cubic In3AlP4 (indium aluminum phosphide) in P-43m was studied in B3LYP, where its clamped-ion dielectric permittivity ε(∞) equals 8.80, its lowest zone-center optical phonon frequency equals 76 1/cm and its maximum phonon frequency ω_max at Γ (with NAC) equals 405 1/cm.

Within phonons alone in PBEsol, with the spins held in order, at 300 K, cubic intermetallic FeBe2 in Fd-3m is found to have a phonon-limited electrical resistivity at 300 K of 6.95 μΩ cm and a phonon-limited electron mean free path at 300 K of 26.1 nm.

Within r²SCAN, orthorhombic Hf3NiO (hafnium nickel oxide) in Cmcm is found to have an atomic volume of 15.4 Å³/atom.

Within r²SCAN, monoclinic CaTiV2O8 (calcium titanium vanadium oxide) in P2_1/m is found to have a density of 3.51 g/cm^3, an energy above the convex hull of competing phases of 38 meV/atom and an energy of cohesion of 6.14 eV/atom.

BiV2SbO8 in C2 was studied in r²SCAN, where its r2SCAN electronic dielectric constant equals 4.36.

trigonal LaGeSbO6 in P312 was studied in r²SCAN, where its net spin moment equals 0.00 μ_B/atom.

Within r²SCAN, orthorhombic intermetallic AgCd3 in Pmmn is found to have an atomic volume of 19.8 Å³/atom.

HgZnSnTe4 in P-421m was studied in HSE, where its theoretical minimum direct band gap equals 1.12 eV.

monoclinic Mo3Al2Ge4 (molybdenum aluminum germanide) in C2 was studied in Meep, on r²SCAN, where its extinction ratio of the wire-grid polariser at a wavelength of 365 nm equals 56.2 dB and its wire grid polarizer transmission (365 nm) equals 59 %.

monoclinic NaScTi2O6 (sodium scandium titanium oxide) in C2/c was studied in MPB, on r²SCAN with the gap of HSE06, where its shortest anomalous-dispersion wavelength λ_min of a waveguide equals 669 nm.

Within r²SCAN, orthorhombic La2PtP2 (lanthanum platinum phosphide) in Pnma is found to have a heat of formation of -1.55 eV/atom.

Within r²SCAN+rVV10, rhombohedral TlBi2AuTe4 (thallium bismuth gold telluride) in R-3m is found to have a density of 8.82 g/cm^3, an energy above the convex hull of competing phases of 67 meV/atom and an energy of cohesion of 2.86 eV/atom.

Within Boltzmann equation in PET-MAD, on a structure that the potential relaxed and DFT didn't, rhombohedral CsKSb (cesium potassium antimonide) in R-3m (temperature: 300) is found to have a mode-averaged relative phonon linewidth ⟨Γ/ω⟩ (MLFF + BTE, 300 K) of 8.04 %.

cubic LuOF in F-43m was studied in r²SCAN, where its r2SCAN electronic dielectric constant equals 3.38.

tetragonal Cu4CdZnO8 (copper cadmium zinc oxide) in I-4m2 was studied in strained cells' levels (r²SCAN, without spin-orbit coupling), where its CBM deformation potential E_def equals 1.7 eV.

Within r²SCAN, monoclinic CaPdO2 (calcium palladium oxide) in C2/m is found to have a density of 5.65 g/cm^3, an energy above the convex hull of competing phases of 107 meV/atom and an energy of cohesion of 4.83 eV/atom.